Relaxed structures from a DFT study of interstitial Cu in Al8SbAs7 (F-43m)

They can include metastable forms and reference structures, such as a clean host or a free molecule. Learned potentials proposed many of the starting structures, and made any amorphous part.

A periodic cell (Al32As28CuSb4, charge -1), relaxed in r2SCAN with forces of up to 0.12 eV/Å left:
65
Lattice="0 11.485 0 -11.485 0 0 0 0 11.485" pbc="T T T"
Sb -0.011 0.07 0.038
Sb -5.683 5.745 0.041
As -8.609 8.631 0.013
Al -4.323 1.435 1.4
Al -1.431 4.326 1.411
Al -10.074 7.167 1.392
Al -7.179 10.063 1.423
Al -9.976 1.557 1.518
Al -7.237 4.242 1.474
Al -4.199 7.268 1.518
Al -1.515 10.006 1.473
As -8.61 0.021 2.842
As -2.886 0.023 2.849
As -5.734 2.872 2.849
As -8.629 5.733 2.818
As -5.737 8.631 2.842
As -0.026 8.611 2.817
As -0.005 2.929 2.885
As -2.827 5.753 2.885
Al -7.236 1.496 4.225
Al -7.184 7.161 4.22
Al -4.262 10.006 4.225
Al -10.083 10.058 4.217
Al -1.439 1.451 4.282
Al -10.031 4.334 4.297
Al -4.304 4.318 4.281
Al -1.422 7.21 4.299
As -8.619 8.627 5.545
Sb -5.713 0.044 5.74
As -8.636 2.855 5.695
As -2.839 2.917 5.711
As -5.772 5.73 5.697
As -2.902 8.607 5.695
As -0.025 11.47 5.698
Sb -11.3 5.939 5.907
Al -10.08 1.43 7.134
Al -7.179 4.244 7.129
Al -4.328 7.162 7.132
Al -7.276 9.968 7.08
Al -1.512 10.064 7.129
Al -4.212 1.545 7.229
Al -1.429 4.329 7.165
Al -9.646 7.597 7.554
As -2.879 0.024 8.595
As -8.631 0.054 8.595
As -5.733 2.878 8.595
As -0.02 2.868 8.568
As -8.579 5.602 8.591
As -2.892 5.738 8.568
As -5.702 8.612 8.596
As -0.155 8.664 8.592
Cu -8.187 9.045 9.061
Al -7.186 1.455 10.022
Al -1.501 1.512 9.969
Al -10.064 4.266 10.014
Al -4.243 4.254 9.97
Al -7.224 7.088 9.97
Al -1.491 7.178 10.013
Al -10.147 10.012 9.969
Al -4.302 10.056 10.022
As -5.754 0.003 11.448
As -0.014 5.743 11.422
As -8.609 2.879 11.464
As -2.873 2.882 11.472
As -2.877 8.633 11.464

A periodic cell (Al32As28CuSb4, atomic moments summing to 0.3 μB), relaxed in r2SCAN with forces of up to 0.11 eV/Å left:
65
Lattice="0 11.485 0 -11.485 0 0 0 0 11.485" pbc="T T T"
Al -4.35 1.397 1.389
Al -1.421 4.328 1.417
Al -10.047 7.178 1.434
Al -7.19 10.037 1.434
Al -9.978 1.493 1.492
Al -7.251 4.25 1.489
Al -4.249 7.256 1.491
Al -1.491 9.981 1.489
As -2.864 0.009 2.868
Cu -2.864 2.804 2.893
As -11.482 2.864 2.876
As -5.739 2.874 2.86
As -8.613 5.755 2.868
As -2.872 5.757 2.87
As -11.469 8.617 2.865
As -5.752 8.618 2.868
As -8.611 11.475 2.865
Al -7.248 1.498 4.241
Al -9.977 4.248 4.247
Al -1.495 7.259 4.245
Al -4.247 9.984 4.245
Al -4.332 4.339 4.329
Al -7.181 7.181 4.307
Al -10.032 10.035 4.306
Al -1.38 1.384 4.36
Sb -5.741 0.005 5.734
As -8.611 2.873 5.75
As -2.86 2.871 5.735
Sb -0.003 5.744 5.731
As -8.608 8.608 5.741
As -5.758 5.758 5.758
As -2.87 8.619 5.751
As -11.448 11.447 5.775
Al -10.035 1.432 7.187
Al -4.246 1.495 7.241
Al -7.184 4.304 7.183
Al -1.49 4.25 7.246
Al -9.99 7.232 7.235
Al -4.308 7.182 7.18
Al -7.235 9.988 7.234
Al -1.436 10.034 7.192
As -11.47 2.872 8.608
As -5.751 2.871 8.607
As -8.613 5.739 8.611
As -2.868 5.754 8.61
As -11.484 8.606 8.616
As -5.74 8.61 8.608
As -8.611 11.482 8.613
As -2.869 11.475 8.607
Al -7.184 1.431 10.038
Al -1.496 1.495 9.97
Al -4.25 4.248 9.973
Al -10.045 4.304 10.044
Al -7.238 7.234 9.987
Al -1.435 7.176 10.047
Al -9.991 9.987 9.99
Al -4.308 10.038 10.035
Sb -0.001 0.007 11.479
As -8.612 2.87 11.469
As -2.875 2.867 11.476
As -11.471 5.75 11.472
Sb -5.736 5.742 11.483
As -8.615 8.609 11.483
As -2.867 8.616 11.468
As -5.767 11.454 11.456

A periodic cell (Al64As56CuSb8, charge +1), relaxed in r2SCAN:
129
Lattice="-11.485 0 11.485 0 11.485 11.485 -11.485 11.485 0" pbc="T T T"
Sb -0.003 0.004 0.003
As -2.873 2.873 0.007
As -8.616 8.619 0.007
As -2.872 0.008 2.872
As -5.735 2.872 2.87
As -0.007 2.873 2.872
As -2.871 5.735 2.871
As -8.61 5.751 2.859
As -11.482 8.619 2.871
As -5.755 8.606 2.859
As -8.619 11.483 2.872
Al -4.311 4.311 4.311
Al -7.176 7.172 4.314
Al -10.056 10.056 4.31
Al -12.916 12.917 4.308
As -2.87 2.872 5.735
As -5.743 5.742 5.743
As -8.614 8.615 5.734
As -11.486 11.487 5.742
As -8.608 2.859 5.753
As -14.359 8.619 5.752
As -2.859 8.606 5.755
As -8.618 14.36 5.751
Al -7.173 4.313 7.174
Al -9.985 7.228 7.227
Al -4.314 7.171 7.176
Al -7.229 9.986 7.23
Al -12.917 10.06 7.169
Al -10.058 12.918 7.169
Al -15.731 12.978 7.227
Al -12.977 15.732 7.227
As -8.617 0.007 8.617
As -11.483 2.873 8.619
As -5.752 2.859 8.609
As -8.614 5.734 8.613
As -14.361 5.754 8.619
As -2.859 5.75 8.61
As -11.497 8.602 8.601
As -5.734 8.615 8.614
As -0.007 8.619 8.616
As -14.362 11.478 8.617
As -8.605 11.496 8.605
As -2.872 11.483 8.619
As -11.476 14.364 8.616
As -5.751 14.36 8.619
Al -9.927 9.923 9.928
Al -15.766 15.764 9.949
Al -7.226 7.227 9.985
Al -15.805 10.051 10.048
Al -12.972 12.975 9.968
Al -10.048 15.807 10.048
Al -10.056 4.311 10.056
Al -12.918 7.171 10.06
Al -4.31 10.056 10.056
Al -18.67 12.919 10.058
Al -7.17 12.918 10.058
Al -12.917 18.67 10.056
Sb -11.429 11.432 11.428
As -8.619 2.873 11.483
Sb -17.229 5.747 11.481
As -11.487 5.743 11.486
As -14.363 8.62 11.477
As -8.6 8.601 11.498
As -2.871 8.619 11.482
As -17.233 11.482 11.481
As -5.742 11.488 11.486
As -14.372 14.376 11.488
As -8.618 14.364 11.476
Sb -17.224 17.225 11.501
As -11.48 17.235 11.48
Al -12.917 4.309 12.917
Al -10.06 7.171 12.918
Al -18.669 10.059 12.918
Al -7.169 10.06 12.917
Al -15.851 12.926 12.926
Al -4.308 12.917 12.916
Al -12.924 15.853 12.924
Al -10.057 18.67 12.917
Al -15.73 7.23 12.977
Al -12.977 9.974 12.976
Cu -12.95 12.911 12.961
Al -21.482 12.981 12.98
Al -9.97 12.976 12.972
Al -18.737 15.736 12.983
Al -7.229 15.732 12.977
Al -15.735 18.738 12.981
Al -12.981 21.483 12.98
As -8.619 5.754 14.36
As -11.478 8.62 14.362
As -5.752 8.619 14.359
As -14.387 11.481 14.387
As -8.618 11.479 14.362
As -17.235 14.373 14.371
As -11.487 14.379 14.375
As -14.371 17.236 14.37
Al -12.978 7.229 15.73
Al -18.735 12.982 15.735
Al -7.228 12.978 15.731
Al -21.479 15.733 15.732
Al -12.981 18.737 15.735
Al -15.732 21.48 15.732
Al -15.773 9.939 15.773
Al -10.049 10.051 15.804
Al -15.808 15.81 15.808
Al -9.948 15.766 15.768
Al -18.662 18.664 15.797
Al -12.927 12.926 15.851
Sb -11.48 5.747 17.229
As -8.613 8.613 17.228
Sb -17.226 11.501 17.226
As -11.482 11.483 17.232
As -14.372 14.372 17.234
As -17.237 17.237 17.237
Sb -11.502 17.226 17.226
Sb -17.23 22.965 17.229
Al -12.918 10.059 18.669
Al -10.058 12.919 18.67
Al -15.735 12.983 18.736
Al -12.983 15.736 18.737
Al -18.662 15.796 18.662
Al -21.48 18.727 18.725
Al -15.797 18.664 18.662
Al -18.726 21.48 18.725
As -20.096 17.23 20.096
As -17.229 20.098 20.098
Al -12.981 12.981 21.482
Al -15.733 15.734 21.48
Al -18.725 18.726 21.48
Al -21.481 21.482 21.481

A periodic cell (Al64As56CuSb8, charge -1), relaxed in r2SCAN:
129
Lattice="-11.485 0 11.485 0 11.485 11.485 -11.485 11.485 0" pbc="T T T"
As -2.868 2.871 0.003
As -8.615 8.611 0.004
As -2.869 0.004 2.869
As -5.737 2.871 2.871
As -0.003 2.871 2.868
As -2.869 5.738 2.87
As -8.607 5.759 2.868
As -11.468 8.62 2.867
As -5.755 8.613 2.868
As -8.615 11.471 2.868
Al -4.311 4.313 4.312
Al -7.175 7.179 4.308
Al -10.047 10.051 4.307
Al -12.914 12.916 4.31
Sb -5.74 0.003 5.739
As -2.871 2.871 5.738
As -5.744 5.744 5.745
As -8.612 8.614 5.74
As -11.484 11.482 5.742
As -8.609 2.87 5.757
As -14.357 8.619 5.756
As -2.868 8.613 5.755
As -8.615 14.359 5.755
Al -7.178 4.309 7.178
Al -9.995 7.231 7.229
Al -4.308 7.18 7.175
Al -12.917 10.049 7.177
Al -7.228 9.997 7.228
Al -10.048 12.919 7.174
Al -15.732 12.981 7.243
Al -12.979 15.734 7.24
As -8.611 0.002 8.614
As -11.467 2.871 8.615
As -5.758 2.87 8.608
As -8.612 5.743 8.612
As -14.356 5.759 8.615
As -2.867 5.76 8.607
As -17.223 8.612 8.612
As -11.484 8.614 8.612
As -5.74 8.614 8.612
As -14.356 11.47 8.608
As -8.611 11.487 8.612
As -2.868 11.471 8.615
As -11.468 14.359 8.607
As -5.755 14.359 8.615
As -8.614 17.222 8.615
As -11.487 20.095 8.617
Al -10.046 4.31 10.046
Al -12.916 7.179 10.048
Al -7.229 7.231 9.994
Al -9.995 9.998 9.994
Al -15.798 10.05 10.048
Al -4.307 10.05 10.046
Al -18.662 12.914 10.048
Al -7.174 12.918 10.048
Al -12.98 12.982 9.963
Al -15.733 15.735 9.959
Al -10.056 15.802 10.056
Al -12.91 18.656 10.056
As -14.362 14.356 11.431
Sb -11.483 0.006 11.483
As -8.616 2.871 11.467
Sb -17.219 5.742 11.486
As -11.479 5.745 11.48
As -14.355 8.612 11.468
As -8.612 8.614 11.483
As -2.867 8.62 11.468
As -17.232 11.481 11.477
Sb -11.491 11.496 11.491
As -5.742 11.481 11.483
As -8.607 14.358 11.469
Sb -17.218 17.22 11.491
As -11.497 17.216 11.496
Al -12.912 4.314 12.912
Al -10.047 7.18 12.916
Al -7.178 10.049 12.917
Al -18.661 10.05 12.91
Al -15.796 12.923 12.909
Al -4.311 12.916 12.914
Al -12.947 15.771 12.944
Al -10.056 18.655 12.91
Al -15.728 7.246 12.979
Al -12.978 9.971 12.978
Al -21.466 12.982 12.978
Al -9.965 12.981 12.98
Al -18.747 15.735 12.976
Al -7.24 15.734 12.979
Al -15.733 18.752 12.977
Al -12.977 21.472 12.977
As -17.271 14.359 14.348
As -8.616 5.76 14.357
As -11.468 8.612 14.355
As -5.757 8.619 14.357
As -14.352 11.448 14.354
As -8.609 11.47 14.356
Cu -14.358 14.296 14.377
As -11.436 14.353 14.362
As -14.357 17.284 14.355
Al -12.979 7.246 15.729
Al -15.729 9.972 15.729
Al -18.742 12.983 15.728
Al -7.243 12.981 15.731
Al -21.467 15.733 15.728
Al -9.963 15.734 15.732
Al -12.978 18.75 15.732
Al -15.731 21.47 15.73
Al -10.046 10.048 15.798
Al -12.901 12.911 15.804
Al -15.777 15.788 15.774
Al -18.658 18.66 15.8
Sb -11.485 5.743 17.22
As -8.611 8.612 17.224
Sb -17.217 11.496 17.217
As -11.472 11.475 17.238
As -17.221 17.225 17.221
Sb -11.491 17.22 17.218
As -14.348 14.357 17.268
Al -12.911 10.047 18.664
Al -10.045 12.914 18.664
Al -15.728 12.983 18.741
Al -12.977 15.734 18.746
Al -18.657 15.803 18.658
Al -21.474 18.721 18.722
Al -15.8 18.66 18.658
Al -18.721 21.475 18.722
Al -12.978 12.982 21.465
Al -15.728 15.732 21.467
Al -18.721 18.721 21.475
Al -21.473 21.474 21.474

A periodic cell (Al64As56CuSb8, atomic moments summing to 0.3 μB), relaxed in r2SCAN:
129
Lattice="-11.485 0 11.485 0 11.485 11.485 -11.485 11.485 0" pbc="T T T"
As -2.87 2.871 0.005
Sb -5.741 5.743 0.003
As -8.61 8.618 0.007
As -2.87 0.005 2.87
As -5.668 2.949 2.947
As -0.018 2.857 2.858
As -11.472 8.619 2.875
As -5.758 8.6 2.866
As -8.607 11.483 2.875
Al -7.211 7.183 4.311
Al -10.049 10.062 4.317
Al -12.911 12.893 4.315
Al -4.197 4.434 4.435
Sb -5.741 0.002 5.744
As -8.618 8.631 5.748
As -8.621 2.868 5.751
Sb -11.48 5.751 5.75
As -5.814 5.767 5.764
As -14.349 8.619 5.755
As -11.47 11.489 5.753
As -14.328 14.312 5.762
Cu -2.524 6.124 6.131
Al -7.209 4.314 7.182
Al -9.989 7.247 7.245
Al -4.427 7.21 7.209
Al -7.248 10.013 7.245
Al -12.91 10.062 7.179
Al -10.039 12.92 7.181
Al -15.728 12.96 7.247
Al -12.94 15.667 7.26
As -8.611 0.006 8.618
As -11.475 2.875 8.619
As -5.757 2.865 8.599
As -8.619 5.749 8.631
As -14.349 5.756 8.62
As -17.213 8.62 8.622
As -11.486 8.623 8.621
As -0.01 8.614 8.616
As -14.344 11.482 8.629
As -8.609 11.507 8.63
As -2.87 11.489 8.621
As -5.743 14.363 8.618
As -14.358 17.243 8.635
As -5.763 8.668 8.666
As -11.435 14.351 8.657
Al -7.245 7.246 10.012
Al -9.985 9.999 9.997
Al -12.97 12.98 10.005
Al -15.747 15.71 9.981
Al -10.049 4.316 10.061
Al -12.909 7.182 10.06
Al -15.788 10.061 10.062
Al -4.301 10.089 10.089
Al -18.657 12.917 10.056
Al -7.166 12.931 10.07
Al -10.021 15.81 10.085
Al -12.911 18.668 10.07
As -8.608 2.874 11.484
As -11.471 5.753 11.488
As -14.344 8.628 11.482
As -8.609 8.63 11.506
As -2.868 8.621 11.489
Sb -22.964 11.483 11.484
As -17.224 11.49 11.49
Sb -11.468 11.498 11.498
As -5.734 11.518 11.517
As -14.354 14.361 11.49
As -8.585 14.371 11.51
Sb -17.214 17.231 11.479
As -11.482 17.231 11.492
Al -12.91 4.315 12.894
Al -10.04 7.182 12.92
Al -18.657 10.057 12.917
Al -7.165 10.07 12.93
Al -15.79 12.918 12.918
Al -12.916 15.801 12.92
Al -10.051 18.664 12.916
Al -15.729 7.247 12.959
Al -12.97 10.006 12.98
Al -21.469 12.975 12.976
Al -9.975 12.994 12.993
Al -4.313 12.958 12.957
Al -18.711 15.735 12.978
Al -7.201 15.736 13.02
Al -15.729 18.726 12.985
Al -12.973 21.48 12.985
As -14.33 5.762 14.312
As -5.742 8.618 14.362
As -11.438 8.656 14.351
As -14.354 11.49 14.362
As -8.585 11.511 14.372
As -17.214 14.358 14.36
As -11.489 14.363 14.361
As -20.092 17.232 14.359
As -14.351 17.229 14.362
As -8.621 17.236 14.352
Al -12.941 7.258 15.669
Al -15.747 9.983 15.71
Al -18.711 12.977 15.736
Al -7.199 13.021 15.737
Al -21.465 15.697 15.696
Al -9.989 15.74 15.739
Al -12.972 18.73 15.739
Al -15.725 21.48 15.74
Al -10.021 10.084 15.81
Al -12.915 12.922 15.8
Al -15.789 15.8 15.8
Al -18.651 18.661 15.801
As -14.359 8.634 17.242
Sb -17.215 11.479 17.23
As -11.483 11.491 17.231
As -20.092 14.359 17.231
As -14.351 14.362 17.229
Sb -22.904 17.222 17.223
As -17.22 17.232 17.232
As -20.086 20.105 17.228
Al -12.911 10.069 18.669
Al -10.051 12.917 18.664
Al -15.73 12.986 18.725
Al -12.973 15.74 18.729
Al -18.653 15.801 18.66
Al -21.455 18.74 18.741
Al -15.789 18.666 18.666
Al -18.712 21.481 18.73
As -20.086 17.228 20.106
Al -12.973 12.984 21.482
Al -15.726 15.74 21.479
Al -18.712 18.728 21.484
Al -21.471 21.474 21.475

A periodic cell (Al64As56CuSb8, charge +1), relaxed in r2SCAN with forces of up to 0.15 eV/Å left:
129
Lattice="-11.485 0 11.485 0 11.485 11.485 -11.485 11.485 0" pbc="T T T"
As -2.87 2.877 0.012
Sb -5.741 5.743 0.005
As -8.609 8.618 0.011
As -5.731 2.871 2.868
As -0.011 2.874 2.875
As -8.609 5.751 2.866
As -11.478 8.596 2.883
As -8.611 11.473 2.875
Al -4.307 4.316 4.305
Al -7.17 7.179 4.305
Al -10.057 10.054 4.317
Al -12.916 12.911 4.315
As -8.595 2.89 5.728
As -2.874 2.867 5.73
Sb -11.477 5.735 5.743
As -5.736 5.749 5.737
Sb -0.005 5.74 5.742
As -8.615 8.611 5.733
As -11.484 11.483 5.742
Sb -5.743 11.48 5.744
As -14.358 8.609 5.75
As -8.616 14.354 5.751
Al -7.163 4.324 7.166
Al -9.995 7.247 7.234
Al -4.306 7.18 7.171
Al -7.241 9.99 7.237
Al -12.917 10.054 7.171
Al -10.055 12.916 7.176
Al -15.723 12.974 7.232
Al -12.981 15.727 7.234
As -11.485 2.907 8.59
As -5.73 2.885 8.599
As -14.363 5.746 8.62
As -2.867 5.749 8.609
As -8.601 5.752 8.601
As -17.218 8.599 8.623
As -11.492 8.616 8.611
As -5.735 8.615 8.611
As -20.046 11.477 8.575
As -14.353 11.477 8.612
As -8.614 11.489 8.611
As -11.48 14.355 8.611
As -5.75 14.354 8.615
As -8.616 17.22 8.614
Cu -10.135 1.288 9.897
Al -10.049 4.37 10.043
Al -12.915 7.181 10.048
Al -7.234 7.25 9.991
Al -9.989 9.993 9.986
Al -15.788 10.055 10.049
Al -4.316 10.057 10.05
Al -18.598 12.922 10.04
Al -12.976 12.98 9.987
Al -15.719 15.738 9.991
Al -12.911 18.654 10.049
Al -7.178 12.917 10.051
Al -10.054 15.793 10.051
As -8.63 2.852 11.455
Sb -5.758 5.726 11.475
As -11.489 5.751 11.488
As -14.354 8.613 11.475
As -8.613 8.618 11.489
As -2.896 8.586 11.468
As -17.219 11.48 11.488
Sb -11.482 11.486 11.48
As -5.743 11.484 11.479
As -14.352 14.356 11.488
As -8.613 14.356 11.477
As -11.484 17.227 11.48
Sb -11.551 22.906 11.567
Al -12.916 4.317 12.92
Al -10.049 7.182 12.913
Al -18.654 10.055 12.92
Al -7.174 10.056 12.913
Al -15.787 12.919 12.913
Al -4.317 12.912 12.912
Al -12.914 15.796 12.912
Al -10.055 18.652 12.911
Al -15.729 7.241 12.978
Al -12.976 9.992 12.972
Al -21.49 12.967 13.011
Al -9.989 12.981 12.973
Al -18.715 15.734 12.996
Al -7.237 15.73 12.977
Al -15.754 18.7 12.985
Al -13.063 21.383 13.043
As -14.352 11.489 14.349
As -14.351 5.741 14.353
As -8.623 5.738 14.351
As -17.228 8.618 14.354
As -11.477 8.615 14.35
As -5.757 8.607 14.353
As -8.614 11.479 14.351
As -2.883 11.485 14.364
As -17.227 14.342 14.354
As -11.49 14.354 14.35
As -14.361 17.211 14.353
Al -12.976 7.242 15.73
Al -15.728 9.996 15.73
Al -18.726 12.979 15.742
Al -7.232 12.976 15.717
Al -21.476 15.73 15.74
Al -9.992 15.737 15.715
Al -12.993 18.706 15.741
Al -15.745 21.461 15.738
Al -10.053 10.057 15.783
Al -12.913 12.916 15.784
Al -15.806 15.796 15.789
Al -18.659 18.647 15.788
As -14.353 8.618 17.23
As -8.632 8.595 17.207
As -11.484 11.484 17.224
Sb -5.745 11.487 17.226
As -14.371 14.337 17.209
As -17.233 17.22 17.226
Al -10.035 12.932 18.596
Al -12.917 10.055 18.655
Al -15.74 12.977 18.728
Al -18.663 15.793 18.661
Al -13.038 15.762 18.673
Al -21.481 18.714 18.728
Al -15.799 18.652 18.65
Al -18.683 21.403 18.668
As -11.488 8.626 20.1
As -14.347 11.481 20.101
Al -12.996 12.979 21.491
Al -15.741 15.729 21.476
Al -18.727 18.713 21.478
Al -21.475 21.465 21.487

A periodic cell (Al64As56CuSb8, charge +1), relaxed in r2SCAN with forces of up to 0.12 eV/Å left:
129
Lattice="-11.485 0 11.485 0 11.485 11.485 -11.485 11.485 0" pbc="T T T"
As -8.549 5.743 2.837
As -11.487 8.677 2.836
As -0.009 2.873 2.867
As -2.871 5.733 2.867
Cu -10.36 6.852 3.954
Al -4.306 4.313 4.305
Al -7.115 7.185 4.306
Al -10.044 10.111 4.306
Al -12.915 12.922 4.304
As -2.872 2.869 5.728
As -5.733 5.738 5.747
As -8.645 8.58 5.705
As -2.868 8.613 5.744
As -11.488 11.493 5.746
Sb -5.765 11.464 5.733
As -8.614 14.36 5.745
As -8.603 2.87 5.759
As -14.354 8.623 5.759
Sb -17.224 11.483 5.751
Al -7.167 4.315 7.181
Al -4.304 7.178 7.172
Al -7.25 9.977 7.235
Al -12.912 10.061 7.181
Al -10.05 12.924 7.171
Al -15.728 12.984 7.236
Al -12.979 15.734 7.226
Al -9.999 7.227 7.274
As -8.611 0.009 8.607
As -5.742 2.875 8.612
As -8.609 5.73 8.623
As -2.868 5.746 8.605
As -17.215 8.613 8.608
As -11.495 8.615 8.621
As -5.75 8.603 8.605
As -0.007 8.612 8.607
As -14.351 11.484 8.612
As -8.623 11.476 8.603
As -2.879 11.466 8.608
As -5.762 14.348 8.609
As -11.48 14.358 8.605
As -8.616 17.221 8.608
Al -7.238 7.237 10.001
Al -9.991 9.989 9.999
Al -15.792 10.058 10.046
Al -4.328 10.052 10.041
Al -18.656 12.921 10.047
Al -7.179 12.9 10.041
Al -12.975 12.986 9.989
Al -15.728 15.739 9.988
Al -10.057 15.799 10.037
Al -12.915 18.658 10.037
Al -10.06 4.309 10.057
Al -12.918 7.166 10.056
As -8.62 2.864 11.473
As -11.488 5.738 11.481
As -20.072 8.641 11.461
As -14.364 8.604 11.47
As -8.617 8.61 11.494
As -2.896 8.588 11.458
As -17.22 11.492 11.478
Sb -11.493 11.48 11.486
As -5.752 11.475 11.481
As -8.641 14.331 11.459
As -14.35 14.362 11.488
As -2.877 14.351 11.491
Sb -17.23 17.219 11.488
As -11.485 17.228 11.477
Sb -5.755 17.226 11.487
Sb -11.484 22.96 11.486
Al -10.03 18.686 12.829
Al -12.919 4.31 12.912
Al -10.057 7.171 12.916
Al -7.179 10.05 12.918
Al -18.645 10.069 12.911
Al -15.791 12.924 12.912
Al -4.32 12.91 12.905
Al -7.214 15.653 12.92
Al -12.914 15.799 12.915
Al -13.059 21.501 12.917
Al -15.728 7.229 12.975
Al -12.985 9.98 12.974
Al -21.483 12.986 12.976
Al -9.998 12.968 12.986
Al -18.732 15.729 12.976
Al -15.743 18.716 12.987
As -17.216 8.627 14.343
As -20.087 11.495 14.344
As -14.355 11.489 14.348
As -17.222 14.357 14.35
As -8.616 5.745 14.352
As -11.483 8.611 14.351
As -5.75 8.611 14.358
As -8.617 11.476 14.358
As -2.883 11.489 14.36
As -5.738 14.344 14.362
As -11.487 14.367 14.361
As -14.345 17.225 14.361
Al -12.979 7.236 15.727
Al -15.722 9.996 15.733
Al -18.719 12.992 15.733
Al -7.239 12.968 15.736
Al -21.477 15.735 15.728
Al -15.742 21.472 15.734
Al -10.057 10.049 15.791
Al -12.914 12.906 15.788
Al -9.987 15.709 15.755
Al -15.806 15.799 15.788
Al -18.665 18.658 15.792
Al -13.001 18.725 15.755
Sb -11.484 5.743 17.222
As -8.615 8.613 17.217
As -11.486 11.484 17.221
As -14.392 14.319 17.202
As -17.228 17.225 17.22
Sb -11.548 17.16 17.337
Al -12.917 10.052 18.652
Al -10.06 12.909 18.654
Al -15.762 12.952 18.725
Al -18.661 15.798 18.653
Al -21.475 18.723 18.714
Al -15.803 18.652 18.653
Al -18.724 21.471 18.718
Al -13.083 15.628 18.777
As -11.486 14.34 20.106
As -14.372 17.223 20.105
Al -12.998 12.962 21.481
Al -15.752 15.717 21.481
Al -18.715 18.717 21.455
Al -21.481 21.483 21.454

A periodic cell (Al32As28CuSb4, atomic moments summing to 0.3 μB), relaxed in r2SCAN:
65
Lattice="0 11.485 0 -11.485 0 0 0 0 11.485" pbc="T T T"
As -2.861 2.879 0.028
Sb -5.745 5.741 0.003
As -0.017 5.786 0.046
As -8.604 8.623 0.028
As -2.87 8.619 0.017
As -5.703 11.47 0.048
As -8.61 2.875 0.051
Al -4.284 1.443 1.468
Al -10.023 1.462 1.501
Al -7.224 4.263 1.534
Al -1.437 4.314 1.455
Al -10.043 7.204 1.468
Al -4.25 7.231 1.501
Al -7.167 10.043 1.458
Al -1.491 9.995 1.515
As -2.853 0.012 2.899
As -5.72 2.878 2.888
As -0.013 2.868 2.871
As -2.867 5.747 2.882
As -8.608 5.768 2.888
As -11.474 8.633 2.9
As -5.733 8.613 2.882
As -8.615 11.474 2.867
Al -7.237 1.489 4.228
Al -9.992 4.245 4.226
Al -1.41 1.427 4.343
Al -4.297 4.315 4.315
Al -7.172 7.19 4.316
Al -1.49 7.244 4.262
Al -4.239 9.993 4.261
Al -10.056 10.075 4.341
As -8.603 2.879 5.705
As -2.881 2.867 5.738
Sb -0.014 5.716 5.738
As -5.707 5.78 5.738
As -8.619 8.605 5.741
Sb -5.764 11.47 5.741
As -11.433 0.049 5.799
As -2.85 8.633 5.761
Al -7.152 4.327 7.082
Al -4.247 1.462 7.218
Al -1.529 4.247 7.246
Al -10.022 7.233 7.216
Al -4.285 7.2 7.196
Al -7.238 9.959 7.248
Al -1.41 10.074 7.181
Al -9.979 1.507 7.258
As -5.698 2.871 8.625
As -0.036 2.89 8.631
As -8.615 5.782 8.627
As -2.865 5.767 8.629
As -5.719 8.62 8.629
As -0.01 8.606 8.613
As -8.601 11.448 8.632
As -2.876 11.475 8.616
Cu -8.089 3.389 9.139
Al -1.52 1.495 9.997
Al -4.22 4.258 10.011
Al -7.228 7.263 10.01
Al -9.992 9.96 9.996
Al -7.153 1.329 10.088
Al -10.156 4.336 10.09
Al -1.441 7.194 10.069
Al -4.295 10.048 10.068
Sb -0.013 11.471 11.469

A periodic cell (Al32As28CuSb4, charge +1), relaxed in HSE06:
65
Lattice="0 11.485 0 -11.485 0 0 0 0 11.485" pbc="T T T"
As -2.891 2.878 0.01
Sb -5.745 5.727 0.009
As -0.002 5.742 0
As -8.607 8.588 0.017
As -5.758 11.472 0.004
Al -1.446 4.355 1.443
Al -10.07 7.171 1.439
Al -7.189 10.048 1.439
Al -4.372 1.426 1.451
Cu -1.473 1.396 1.486
Al -9.981 1.479 1.491
Al -7.251 4.236 1.5
Al -4.254 7.23 1.5
Al -1.504 9.973 1.5
As -5.757 2.873 2.891
As -0.01 2.883 2.892
As -8.622 5.745 2.867
As -2.892 5.736 2.89
As -5.772 8.592 2.867
As -0.002 8.613 2.881
As -8.63 11.465 2.881
As -2.924 11.463 2.92
Al -7.251 1.477 4.252
Al -9.953 4.263 4.285
Al -4.33 4.308 4.327
Al -7.19 7.159 4.324
Al -1.502 7.23 4.251
Al -4.303 9.91 4.302
Al -10.064 10.041 4.324
Al -1.454 1.426 4.369
Sb -0.012 5.728 5.743
As -8.625 8.602 5.74
As -8.615 2.849 5.762
As -2.894 2.873 5.755
As -5.757 5.735 5.753
As -2.869 8.591 5.771
Sb -5.753 11.474 5.75
As -0.007 11.473 5.755
Al -10.068 1.421 7.184
Al -4.256 1.477 7.248
Al -1.503 4.236 7.248
Al -7.183 4.301 7.182
Al -9.994 7.216 7.236
Al -4.327 7.158 7.188
Al -7.244 9.968 7.242
Al -1.441 10.048 7.186
As -8.612 0.002 8.61
As -11.482 2.868 8.621
As -5.763 2.85 8.614
As -8.621 5.723 8.619
As -2.869 5.745 8.62
As -5.742 8.602 8.622
As -0.019 8.59 8.606
As -2.884 11.464 8.626
Al -9.93 9.906 9.929
Al -1.494 1.478 9.976
Al -4.284 4.261 9.954
Al -7.238 7.215 9.991
Al -7.187 1.421 10.066
Al -10.061 4.306 10.057
Al -1.441 7.171 10.068
Al -4.328 10.041 10.06
Sb -11.43 11.418 11.425
As -8.625 2.868 11.479
As -2.884 8.613 11.483
